| Crystal | Space group | System | Functional | Remark | Specific surface energy [J m-2] |
|---|---|---|---|---|---|
| rhombohedral LiAgCl<sub>2</sub>(11-20) surface | R3m, #160 | 6.0 Å film | CHGNet 0.3.0+D3(BJ) (machine-learned potential) | - | 0.3 |
| hexagonal MgYGa(10-10) surface | P-62m, #189 | 12.3 Å film | DFT-r2SCAN | doubtful: it includes the strain energy of another functional's geometry | 1.4 |
| CaF2-type nickel disilicide(111) surface | - | 15.7 Å film | DFT-r2SCAN | doubtful: it includes the strain energy of another functional's geometry | 1.2 |
| monoclinic CoNiSi<sub>4</sub>(110) surface | C2/m, #12 | 10.8 Å film | PET-OMat-S (machine-learned potential) | - | 1.7 |
| cubic CsO<sub>4</sub>Cl(110) surface | - | 11.4 Å film | PBE+D3 | doubtful: it includes the strain energy of another functional's geometry | 0.2 |
| AgCd | Pm-3m | (110) surface, 4.7 Å film | DFT (LDA) | doubtful: it includes the strain energy of another functional's geometry | 1.0 |
| trigonal Pb<sub>3</sub>SeTe<sub>2</sub>(10-10) surface | P-3m1, #164 | 7.8 Å film | PET-OMat-S (machine-learned potential) | - | 0.3 |
| tetragonal gallium(III) antimonide(110) surface | P4/mmm, #123 | 8.7 Å film | PET-MAD-S 1.6 (machine-learned potential) | - | 0.4 |